Calculated properties

Ti₃Ge₂Si₄ (C222) by SevenNet-l3i5 (machine-learned potential) → B0 139 GPa
CdSnBi₂ (I-42d) by PBEsol → B0 37 GPa
InGaTe₂S (Cm) by rVV10 → B0 30 GPa
Lu4SnC2As (P-6m2) by r2SCAN → B0 96 GPa
WVSi₄ (P4/nmm) by PBEsol → B0 208 GPa
Ca₂RhNiZn (Imm2) by PBEsol → B0 76 GPa
W₂Ru₃PtNi₂ (Fmmm) by PET-OMat-S (machine-learned potential) → B0 272 GPa
Cs₂Al₂P₂S (C2/m) by PET-OMat-S (machine-learned potential) → B0 26 GPa